Simulation summary

Ba2AuP (R-3m), neutral Ba interstitial, 28-atom cell, from the pure elements / DFT-LDA (remark: doubtful: it includes the strain energy of another functional's geometry) / formation energy: -0.57 eV
AuCa$_{2}$Ga$_{4}$Pd$_{3}$ (P$\bar{4}$m2, no. 115), neutral $\mathrm{Au_{Ca}}$, 30-atom cell, from the pure elements / MS-B86bl (remark: doubtful: it includes the strain energy of another functional's geometry) / formation energy: 2.51 eV
silicon carbide (Amm2, no. 38), neutral $\mathrm{Si_{C}}$ (next to 1 C), 48-atom cell, C-rich / AM05 (remark: doubtful: it includes the strain energy of another functional's geometry) / formation energy: 0.56 eV
Al$_{5}$As$_{3}$Sb$_{2}$ (R3m, no. 160), neutral $\mathrm{Al_{Sb}}$ (site 2 of 2), 40-atom cell, from the pure elements / MS2 (remark: doubtful: it includes the strain energy of another functional's geometry) / formation energy: 2.05 eV
GaPd$_{2}$SrZn (I$\bar{4}$m2, no. 119), neutral $\mathrm{V_{Pd}}$, 25-atom cell, from the pure elements / MACE-MPA-0 (machine-learned potential) / formation energy: 1.49 eV
CoZn$_{4}$Zr (Pmma, no. 51), neutral $\mathrm{Zn_{Co}}$, 24-atom cell, from the pure elements / MS-PBEl (remark: doubtful: it includes the strain energy of another functional's geometry) / formation energy: 0.33 eV
InO$_{2}$Ti$_{4}$Zn (P$\bar{6}$m2, no. 187), neutral $\mathrm{Ti_{In}}$, 32-atom cell, from the pure elements / DFT (PBEsol) / formation energy: -0.34 eV
Ge$_{2}$Ta$_{3}$ (P4/mbm, no. 127), neutral $\mathrm{V_{Ta}}$ (6-fold site), 30-atom cell, Ge-rich / HSE06 hybrid DFT (remark: doubtful: it includes the strain energy of another functional's geometry) / formation energy: 0.14 eV
Ti2NbB4 (Immm), neutral B vacancy (3-fold site), 35-atom cell, from the pure elements / PET-OMat-S (machine-learned potential) / formation energy: 2.51 eV
CaCl$_{6}$CsMn (C2, no. 5), neutral $\mathrm{Cu_{i}}$, 27-atom cell, from the pure elements / r2SCAN meta-GGA / formation energy: -0.85 eV
Pt$_{5}$Sn (Cmmm, no. 65), neutral $\mathrm{V_{Pt}}$ (site 1 of 3), 36-atom cell, Sn-rich / HSE06 hybrid DFT (remark: doubtful: it includes the strain energy of another functional's geometry) / formation energy: -0.18 eV
Cr2Pd9Sb (P4/mmm), neutral Sb-on-Pd antisite (site 1 of 4), 24-atom cell, from the pure elements / MS-PBEl (remark: doubtful: it includes the strain energy of another functional's geometry) / formation energy: 2.11 eV
IrWO5 (Amm2), neutral W-on-Ir antisite, 28-atom cell, from the pure elements / r2SCAN meta-GGA / formation energy: -5.42 eV
Ga$_{3}$In$_{5}$Se$_{8}$ (Pm, no. 6), neutral $\mathrm{V_{Ga}}$ (site 1 of 3), 32-atom cell, from the pure elements / rVV10 / formation energy: 2.21 eV
GaMgNiRu (F$\bar{4}$3m, no. 216), neutral $\mathrm{Ni_{Mg}}$, 32-atom cell, from the pure elements / DFT-LDA (remark: doubtful: it includes the strain energy of another functional's geometry) / formation energy: 0.57 eV
Ga$_{4}$In$_{4}$SSe$_{7}$ (P1, no. 1), neutral $\mathrm{V_{Se}}$ (site 7 of 7), 32-atom cell, from the pure elements / PET-OMat-S+D3(BJ) (machine-learned potential) / formation energy: 2.12 eV